Simulation summary

ScIBr [P21/m], 2D slab, 3-layer
functional: r²SCAN+D3(BJ)
mean NN distance: 2.790 Å
thickness d from the bottommost to the topmost atom: 17.68 Å
avg. interlayer spacing: 6.964 Å

Heusler alloy TiRu2Ge, (110) slab, 6.4 Å slab
functional: r2SCAN meta-GGA
vacuum work function: 4.36 eV

FeCo5Ni2 [I4/mmm], (100) surface, 6.9 Å film
functional: HSE06 hybrid DFT
maximum spin magnetic moment on a single atom: 3.393 μ_B

TiTa2Ru5Al2 [P4/mmm], Fe substitutional on Ru (Fe_Ru) (next to 8 Al), 10% Fe doping
functional: v2-sregTM
density of states within about 0.4 eV of the Fermi energy: 0.461 states/eV per atom

Sr3Au2Sn2 [C2/m], (001) surface, 7.6 Å film
functional: optB88-vdW
remark: doubtful: it includes the strain energy of another functional's geometry
surface energy γ: 0.73 J/m2

CoPt4Ni [P4/mmm], (101) surface, 10.5 Å film
functional: HSE06 hybrid DFT
calculated bandgap energy: 0.00 eV

Ti2Rh [I4/mmm], Lu substitutional on Rh (Lu_Rh), 1 of 9 replaced
functional: OFR2
remark: doubtful: it includes the strain energy of another functional's geometry
substitution energy: 3.78 eV

V2Co2Au [P4/mbm]
functional: MACE-MPA-0 (machine-learned potential)
remark: without LO-TO splitting
highest Γ-point phonon frequency: 249 cm-1

ZrSnS4 [P21], vanadium substitutional on Zr, 1 of 4 replaced
functional: mBJ
net spin magnetic moment per cell: 1 μ_B
maximum spin magnetic moment on a single atom: 0.955 μ_B

SrAu2Ag2 [I4/mmm], Pd substitutional on Ag (Pd_Ag), 1 of 10 replaced
functional: r2SCAN meta-GGA
unit-cell parameter a: 4.177 Å
unit-cell parameter c: 12.88 Å
average distance from the dopant site to its 8 nearest neighbors: 2.848 Å
relative change in volume per atom: -0.849 %

ordered Hf0.25Zr0.75P [P3m1]
functional: r²SCAN+D3(BJ)
density of states within about 0.4 eV of the Fermi energy: 0.284 states/eV per atom

Cs2TlSb [Imm2], (100) slab, 11.5 Å slab
functional: r2SCAN meta-GGA
ionization potential: 2.11 eV